Computed values

When the etch step F2(g) → F (on a further Si) + F (on its neighbour Si and the site's own Si), with the surface's Si-Si (the named bond) parted (the first reaction of F2 near the Si-Si back bond of (*Si)2(*SiF)SiF) on Si(100)-(2×1), with one F on each dimer atom (1.18 nm² cell) is calculated with HSE06-D3(BJ)//r²SCAN+rVV10 (remark: not checked against measurements), the adsorption energy before reaction (negative if bound) is -0.03 eV and the reaction energy (from the separated reactants to the product) is -5.59 eV.
When the etch step (*O)3Si(OCH3) + H2O(g) → (*O)3Si(OH) + CH3OH(g) (H2O replacing OCH3) on OH-terminated SiO2(101) (α-cristobalite, single silanols, 4.9 OH nm⁻²) (periodic slab with a lateral area of 1.63 nm²) is calculated with r²SCAN+rVV10 (remark: not checked against measurements), the adsorption energy before reaction (negative if bound) is -0.73 eV, the reaction energy (from the separated reactants to the separated products) is 0.13 eV, the reaction energy (from the separated reactants to the separated products, at the best site found) is 0.04 eV, the reaction energy (from the separated reactants to the adsorbed products, before desorption) is -0.55 eV and the desorption energy of the gaseous product is 0.68 eV.
When the reaction Si2H6(g) → Si2H5* + H* (dissociative adsorption) at the two atoms of one dimer (bare Si and bare Si) on clean Si0.5Ge0.5(001) surface with (2×1) periodicity (2.46 nm² slab cell) is calculated with HSE06-D3(BJ)//r²SCAN+rVV10 (remark: not checked against measurements; one random arrangement of the alloy), the adsorption energy before reaction (negative if bound) is -0.83 eV and the reaction energy (from the separated reactants to the product) is -2.58 eV.
When the reaction Ge2H6(g) → GeH3* + GeH3* (dissociative adsorption; GeH3 goes to the Ge adatom and GeH3 to the Ge rest atom) at an adatom and the nearest rest atom (bare Ge and bare Ge) on 2×2 adatom structure of clean Ge(111) (1.66 nm² slab cell) is calculated with r²SCAN+rVV10 (remark: not checked against measurements), the adsorption energy before reaction (negative if bound) is -0.38 eV and the reaction energy (from the separated reactants to the product) is -1.34 eV.